DFT results

| Compound | Space group | System | Theory | Remark | Surface energy γ [J/m²] |
|---|---|---|---|---|---|
| Fe<sub>3</sub>GaSi<sub>2</sub>(11-21) slab | P6/mmm, #191 | - | r²SCAN | - | 2.12 |
| orthorhombic Sr<sub>2</sub>Si(011) slab | Pnma, #62 | - | r2SCAN+rVV10 | - | 0.74 |
| tetradymite-type Sb2Te2Se | R-3m | (0001) surface | r2SCAN+rVV10 | - | 0.10 |
| Ni7PtSi8 | P-1 | (1-10) surface, no spin | r2SCAN+rVV10 | - | 2.11 |
| zinc-blende MgTe(331) slab | - | - | r²SCAN | may be polar | 0.56 |
| BaMg<sub>7</sub>Zn<sub>4</sub>O<sub>12</sub>(02-21) slab | P3m1, #156 | - | r²SCAN | perhaps lowered by a distortion | 0.54 |
| YAlC(021) slab | Cmcm, #63 | - | r2SCAN+D4 | - | 1.70 |
| Sc<sub>5</sub>Pt<sub>3</sub>(10-12) slab | P6<sub>3</sub>/mcm, #193 | - | r²SCAN | - | 1.18 |
| Al2Te2Se | Cc | (10-1) surface | r2SCAN+rVV10 | - | 0.53 |
| Hf<sub>3</sub>B<sub>4</sub>(001) slab | Immm, #71 | - | r²SCAN | - | 2.10 |
| Pr2Co14Al3 | R-3m | (0001) surface | r²SCAN | - | 1.79 |
| Fe2VAl | Fm-3m | (210) surface, no spin | PBEsol | - | 3.53 |
| ordered MgSe<sub>0.5</sub>S<sub>0.5</sub>(10-14) slab | R-3m, #166 | - | r2SCAN+rVV10 | - | 0.56 |
| ordered ZnSe<sub>0.25</sub>S<sub>0.75</sub>(210) slab | P-43m, #215 | - | r2SCAN+rVV10 | - | 1.02 |
| Ti(CO<sub>3</sub>)<sub>2</sub>(102) slab | P2<sub>1</sub>/c, #14 | - | r²SCAN | - | 0.70 |
| Ti<sub>2</sub>ZnN(001) slab | Cmcm, #63 | - | r²SCAN | - | 1.80 |
| AgGaAl2 | R-3m | (01-12) surface | r²SCAN | - | 0.81 |
| YAlSi | Cmcm | (001) surface | r²SCAN | - | 1.26 |
| ZrGe<sub>7</sub>Si<sub>16</sub>S<sub>48</sub>(311) slab | C2, #5 | - | r²SCAN | - | 0.26 |
| Ba<sub>3</sub>GeO<sub>5</sub>(301) slab | I4/mcm, #140 | - | r²SCAN | perhaps lowered by a distortion | 0.86 |
| Pr<sub>2</sub>NiIr<sub>3</sub>(0001) slab | R-3m, #166 | spin polarization neglected | r²SCAN | - | 1.68 |
| LaSi<sub>2</sub>(10-11) slab | P6/mmm, #191 | - | r²SCAN | - | 0.70 |
| Ba2BiTaO6 | C2/m | (110) surface | r2SCAN+rVV10 | perhaps lowered by a distortion | 0.85 |
| Zr<sub>9</sub>O<sub>2</sub>N<sub>4</sub>(001) slab | C2/m, #12 | - | PBEsol | - | 2.00 |
| Sc<sub>2</sub>Fe<sub>3</sub>Si(11-22) slab | P6<sub>3</sub>/mmc, #194 | - | r²SCAN | - | 2.03 |
| ordered Mg<sub>0.5</sub>Cd<sub>0.5</sub>Te(100) slab | P-4m2, #115 | - | r²SCAN | - | 0.33 |
| 2H delafossite CuAlO<sub>2</sub>(10-10) slab | - | - | r²SCAN | - | 1.15 |
| MgZnSeS | R3m | (01-18) surface | r²SCAN | - | 0.54 |
| FeSn<sub>2</sub>(101) slab | I4/mcm, #140 | - | r²SCAN | - | 0.75 |
| SrCoOS(10-10) slab | P6<sub>3</sub>mc, #186 | - | r2SCAN+rVV10 | - | 0.81 |
| BaBe<sub>3</sub>O<sub>4</sub>(10-10) slab | P-62c, #190 | - | r²SCAN | - | 1.19 |
| RuIn<sub>3</sub>Al<sub>8</sub>Sb<sub>12</sub>(1-11) slab | P1, #1 | - | r2SCAN+rVV10 | - | 0.72 |